First-principles data

- chd adsorbed on Ru(0001) precovered with 0.6 cymene per nm², 1.59 nm² cell, chd: 1,3-cyclohexadiene, cymene: p-cymene: optB88-vdW//rev-vdW-DF2 (remark: the same calculation in rev-vdW-DF2 missed its lab check on clean surfaces; the clean surface's cell may differ in width) weakening of adsorption relative to the clean surface (positive if weaker) 0.25 eV